We ran MACE-MPA-0 (machine-learned potential) on a Cl$_{Br}$ center in tetragonal CuGaBr$_{4}$ (space group I$\bar{4}$) (1 out of 20) and found that its energy of substitution is -0.29 eV.

When a Vac$_{Sn}$ (q = 0) center (next to 3 Ge and 1 Sn) in monoclinic Sn$_{2}$Ge$_{5}$C (space group Pm) (vs. pure elements, 32 atoms/cell) is calculated with HSE06 (remark: doubtful: it includes the strain energy of another functional's geometry), the ΔE$_{f}$ is 1.00 eV.

When monoclinic La$_{4}$CSe$_{3}$ (space group P2/c) is calculated with r2SCAN, the minimum nearest-neighbour distance is 2.649 angstrom.

We ran r2SCAN on triclinic ordered Cs$_{0.75}$Rb$_{0.25}$BiH (space group P1) and found that its theoretical energy gap is 0.26 eV.

We ran vdW-DF2 on a Ge$_{Si}$ center in monoclinic MgSnSi$_{2}$O$_{7}$ (space group C2) (1 out of 6) and found that its theoretical maximum bandgap in the neighbourhood of the Fermi energy is 3.303 eV and its theoretical gap between the highest occupied and lowest unoccupied levels is 3.303 eV.

When a neutral O interstitial in PbC4O4 (space group I41/amd) (36-atom cell) is calculated with r2SCAN, the total magnetic moment per cell is 2 μ_B and the largest atomic spin magnetic moment is 1.558 μ_B.

We ran PBEsol on the (110) surface of CdSnSb2 (space group I-42d) (4.6 Å film) and found that its theoretical E$_{g}$ (direct) is 0.795 eV.

When a Ni$_{Ge}$ center in β-molybdenum digermanide (1 out of 18) is calculated with LDA, the DOS near E$_{F}$ (about ±0.4 eV) is 0.433 states/eV per atom.

We ran HSE06 on the (010) face of monoclinic Mg$_{3}$Se$_{2}$Te (space group Cc) (slab thickness = 6.5 Å) and found that its theoretical energy gap is 3.33 eV.

When Sn substituting for Sb in NpSb (space group Fm-3m) (1 in 16) is calculated with PBEsol, the energy of substitution is 1.23 eV.

We ran v2-sregTM on cubic MgZrCo$_{2}$ (space group Fm$\bar{3}$m) and found that its DOS near E$_{F}$ (about ±0.2 eV) is 0.328 states/eV per atom and its average v$_{F}$ is 3.263 10⁵ m/s.

When a Mn$_{Ti}$ center in rhombohedral Cr$_{2}$TiTa$_{2}$C$_{5}$ (space group R3m) (1 out of 4) is calculated with MS-PBEl (remark: not the ground state; doubtful: it includes the strain energy of another functional's geometry), the energy of substitution is 2.83 eV.